DFT results

| Compound | Case | Method | Remark | Result |
|---|---|---|---|---|
| amorphous In-Zn-O with In:Zn = 1:2 | In atom (bonded to 5 O; to 6 O without the defect; 2.75 Å from the defect) at an O vacancy holding two H (charge 0; as two H on metals; the missing O was bonded to 2 In and 2 Zn; nearest metals In at 2.1 Å, Zn at 2.2 Å, Zn at 2.4 Å, In at 2.8 Å and Zn at 3.0 Å) | DFT-r2SCAN | not checked against measurements; a learned potential made the glass; includes a lasting rearrangement of the glass; with the core hole its sign may differ | In 1s BE shift (initial state only) vs. mean In BE of the defect-free film 0.13 eV; initial-state chemical shift of the In 1s XPS binding energy from the same atom's defect-free value 0.45 eV |
| NbF5(ads) → NbF4(ads) + F(ads) on Si-terminated NbSi2(10-12), N(CH3)2-precovered at 3.3 nm⁻² | 1.53 nm² cell | r2SCAN+rVV10//rev-vdW-DF2 | the same calculation in rev-vdW-DF2 missed its lab check on clean surfaces' barriers; the surface itself rearranges; the search may have missed a lower arrangement of the layer; the top lies below the separated reactants or products | apparent activation energy relative to the gas-phase reactant -1.26 eV; ΔE_TS relative to the clean surface (gas-phase reference for both) -0.27 eV |
| hydroxylated (0001) slab of wurtzite ZnO (bridging OH: 5.6 nm⁻²) | surface Zn atom (bonded to 3 O, and to O of the adsorbate; 1.2 Å below the adsorbate-free surface's top heavy atom) beside reacted H2O2 (split into HO2 (on Zn) and H (on O)), coverage 0.92 per nm² | r2SCAN+rVV10 | the slab has an unscreened polarization field; other products may be lower | minimum bond distance r_min(Zn–O) 1.98 Å; longest Zn–O bond length 2.01 Å; Zn–O(ads) bond length 1.99 Å |
| dissociative electron capture by gaseous MgCl(NiPr2) to give Mg(NiPr2)⁻ and atomic chlorine | - | PBE0-D3(BJ)//ωB97X-D3(BJ) | not checked against measurements | reaction threshold energy from thermochemistry at 0 K 3.86 eV |